## Pd1 Sb1 Te3 in C2/m
DFT-HSE06 results
calculated energy band gap: 0.00 eV

## P1 S2 Sc3 in P-3m1
DFT-HSE06 results
calculated energy band gap: 0.00 eV

## Ba1 Ni3 Si2 in P63/mmc
DFT-HSE06 results
calculated energy band gap: 0.00 eV

## NaLi2CuBr4 in I-42m
DFT-HSE06 results
calculated energy band gap: 4.03 eV

## Cl6 K3 Ni1 in P4/mnc
r2SCAN+U+rVV10 results
calculated energy band gap: 0.37 eV

## N6 Pu1 Sr3 Th2 in C2/m
DFT-HSE06 results
calculated energy band gap: 1.43 eV

## Cl5 H1 Rb6 in C2/m
DFT-HSE06 results
calculated energy band gap: 4.74 eV

## Ag3VTe4 in Pmn21
DFT-HSE06 results
calculated energy band gap: 0.61 eV